Computed values

GFN1-xTB (tight binding) gives GeSi7 in Amm2 (+0.5% uniaxial strain along [001]) (remark: without LO-TO splitting) an ω_max(Γ) of 441 cm^-1.